crystal & system & method & remark & result \\
\hline
OH-covered monoclinic HfO$_2$($\bar{1}$11) (2.3 terminal OH nm⁻², 2.3 bridging OH nm⁻²) & band of the O-H stretch of OH bonded to Hf (3 modes per cell), A$_{cell}$ = 1.3 nm² & rev-vdW-DF2 & not checked against measurements & infrared intensity per cell for polarization perpendicular to the surface 35 km/mol \\
slab of Si(001) with an otherwise unterminated 2×1 surface & band of the symmetric Si-H stretch of SiH2 bonded to two Si (one mode per cell) at the reacting site before the step SiH2* → Si* + H2(g) (bridging the two atoms of one dimer (Si and Si)), A$_{cell}$ = 2.4 nm² & DFT (PBEsol) & not checked against measurements & infrared intensity per cell for polarization perpendicular to the surface 30 km/mol \\
(101)-oriented alpha-cristobalite SiO$_2$ with 4.9 Q3 Si-OH surface sites per nm² & band of the antisymmetric Mo-Cl stretch of Cl bonded to Mo (one mode per cell) at the reacting site before the step O-MoCl4* + H2O → O-MoCl3(OH)* + HCl (earlier: MoCl5 binds at O-H and loses Cl as HCl), A$_{cell}$ = 1.6 nm² & DFT (PBEsol) & not checked against measurements; less sure, as it couples to atoms that were held & infrared intensity per cell for polarization perpendicular to the surface 0.6 km/mol \\
bare (0001) surface of α-Al$_2$O$_3$ & band of the Al-O stretch of O bonded to two Al and Hf (mixed with the skeletal bend at Al bonded to six O; one mode per cell) at the reacting site after the step HfCl4 → HfCl3* + Cl*, A$_{cell}$ = 1.4 nm² & DFT (PBEsol) & not checked against measurements; the product may have lower forms; less sure, as it couples to atoms that were held; rough, from few k-points & infrared band strength per cell, summed over the two in-plane axes 690 km/mol \\
β-Si$_3$N$_4$(0001) with NH$_2$ and NH coverages of 6.0 and 6.0 nm⁻² & band of the antisymmetric N-H stretch of weakly hydrogen-bonded NH2 bonded to Hf and Si (one mode per cell) at the reacting site after the step N-HfCl3* + NH3 → N-HfCl2(NH2)* + HCl (earlier: HfCl4 binds at N-H and loses Cl as HCl), A$_{cell}$ = 1.5 nm² & DFT (PBEsol) & not checked against measurements; the product may have lower forms; rough, from few k-points & infrared band strength per cell, summed over the two in-plane axes 100 km/mol \\